Simulation summary

Crystal	Case	Functional	Remark	Result
Si dangling bond back-bonded to three C atoms near the interface of SiO₂ on the polar faces of 4H-SiC (model 3)	0.6 Å into the 4H-SiC from interface 1, the Si face, (0001), of 4H-SiC against SiO2, total charge 0, reaction: Si-H → bare Si + H on a nearby anion	HSE06 + transition-state theory with a kT/h prefactor	one path at one site in one model; this method missed its lab check	lg(kf/s⁻¹), ZPE-corrected, at 125 °C -27.5; lg(kf/s⁻¹), ZPE-corrected, at 400 °C -10.7
V_O near the interface of HfO₂/SiO₂ on Si₀.₇₅Ge₀.₂₅(001) pseudomorphically strained to Si	0.3 Å into the Si0.75Ge0.25 from interface 1, the upper (001) face of Si0.75Ge0.25 against SiO2, total charge 0, reaction: Si-Si + H2S → Si-SH + H-Si	r2SCAN+rVV10 + transition-state theory with a kT/h prefactor	one path at one site in one model; an end point may not be fully relaxed; more than one step, with one saddle converged; not checked against measurements	lg(kf/s⁻¹), ZPE-corrected, at 125 °C -6.5; lg(kf/s⁻¹), ZPE-corrected, at 400 °C 1.7
an O vacancy near the interface of orthorhombic HfO2(100) on amorphous SiO2	5.8 Å into the orthorhombic HfO2 from interface 1, total charge +1, reaction: H in the O vacancy → the vacancy + H on a nearby anion	HISS + transition-state theory with a kT/h prefactor	one path at one site in one model; not checked against measurements	lg(kf/s⁻¹), ZPE-corrected, at 125 °C -26.2; lg(kf/s⁻¹), ZPE-corrected, at 400 °C -10.0
threefold-coordinated Si with two O and one Si neighbours and an unpaired dangling bond, near the SiO₂/Si(111) interface	1.4 Å into the amorphous SiO2 from interface 1, total charge 0, reaction: Si-H + H2O → Si-OH + H2	r2SCAN+rVV10 + transition-state theory with a kT/h prefactor	one path at one site in one model; not checked against measurements	lg(kf/s⁻¹), ZPE-corrected, at 125 °C -5.1; lg(kf/s⁻¹), ZPE-corrected, at 400 °C 2.5; log10 of the reverse-reaction rate per second with zero-point vibrational energy correction, 125 °C -14.1; log10 of the reverse-reaction rate per second with zero-point vibrational energy correction, 400 °C -2.8